Computed values

compound, space group, system, method, remark, result, experimental value
CrW5N6, "P3m1, no. 156", "neutral antisite W on the Cr sublattice, 48 atoms/cell", PBEsol+DMFT, -, largest screened d-shell local moment in the paramagnetic phase 1.771 μ_B; maximum equal-time d-shell moment 2.434 μ_B, -
Zn6Mg6Ca, "P6/mmm, no. 191", -, optB88-vdW, doubtful: it includes the strain energy of another functional's geometry, formation energy per atom -0.16 eV per atom, -
FeMn3B4, "Pc, no. 7", -, DFT (r2SCAN), doubtful: it includes the strain energy of another functional's geometry, MnB–FeB mixing energy (I41/amd endmembers as reference) -24.60 meV per atom, -
Ni2Re3Mn3Y4Si8, "I-42m, no. 121", -, hybrid DFT (HSE06), -, magnetization M 0.58 Bohr magnetons per atom, -
InPd5Ge, "P4/mmm, no. 123", "Li-for-Pd substitution (12-fold site), on 1 of 20 sublattice sites", r2SCAN+D3(BJ)-ATM+SOC, -, ΔE_sub -0.44 eV, -
strontium zincate (SrZnO2), "Cmcm, no. 63", -, SevenNet-0 (machine-learned potential), -, highest Γ-point phonon frequency of the simulation cell 600.0 1/cm, -
CdHgZnS3, C2, -, DFT (r2SCAN), -, unit-cell edge length a 19.60 Å; cell length b 4.124 Å; unit-cell parameter c 6.571 Å; crystallographic density Dx 6.247 g cm⁻³; mean distance to the closest neighbouring atom 2.416 Å; lattice angle β of the conventional cell 108.2 degrees, -
ULi4O5, "I4/m, no. 87", -, DFT-PBEsol, -, unit-cell edge length a 6.683 Å; unit-cell parameter c 4.412 Å, "a = 6.721, c = 4.451 Å (tetragonal)"